[r2SCAN+rVV10] bare molybdenum(110), reaction [C5H14NSi]* + Hf(NMe2)4 → NMe2* + [C5H14NSi]Hf(NMe2)3* (Hf(NMe2)4 = tetrakis(dimethylamido)hafnium) at a full inhibitor layer of (dimethylamino)trimethylsilane (bound by SiMe3(NMe2) → SiC5H14N* + ½ H2; 2.0 per nm²), 1.54 nm² supercell: atoms-in-molecules (AIM) charge of the reacting Mo atom at the transition state = 0.26 e, atoms-in-molecules (AIM) charge of the reacting Hf atom at the transition state = 2.39 e